First-principles data

Crystal	Space group	System	Functional	Lateral strain ε_lat parallel to [2-1-10] at 1% axial extension [%]	Lateral strain ε_lat parallel to [2-1-10] at 2.5% axial extension [%]	Lateral strain ε_lat parallel to [2-1-10] at 5% axial extension [%]	Lateral strain ε_lat parallel to [2-1-10] at 7.5% axial extension [%]	Lateral strain ε_lat parallel to [2-1-10] at 10% axial extension [%]	Lateral strain ε_lat parallel to [2-1-10] at 12.5% axial extension [%]
InN	P63mc	wurtzite-type, stretched along [0001] with transverse and shear stresses relaxed to zero	DFT (r2SCAN)	-0.3	-0.6	-1.2	-1.7	-2.1	-2.3